Calculated properties

MnCoZn₂ (P4/mmm) was studied in MACE-MPA-0 (machine-learned potential), where its E_f equals -0.03 eV/atom.